Calculated properties

Compound & Symmetry & Case & Method & Result \\
\hline
NbMo & #221 & - & optB88-vdW & density of states within about 0.2 eV of the Fermi level 0.608 states/eV per atom; mean Fermi velocity 8.379 10⁵ m/s \\
Co2Ni2VGe & P3m1 & at 5 GPa & DFT-LDA & density of states within about 0.2 eV of the Fermi level 0.969 states/eV per atom \\
CaZrPt$_{4}$ & #216 & constrained to the BaZrPt$_{4}$ lattice & DFT (PBEsol) & density of states within about 0.2 eV of the Fermi level 0.590 states/eV per atom \\
KNa$_{3}$Ga$_{6}$ & #107 & at a pressure of 3 GPa & DFT-LDA & density of states within about 0.2 eV of the Fermi level 0.069 states/eV per atom \\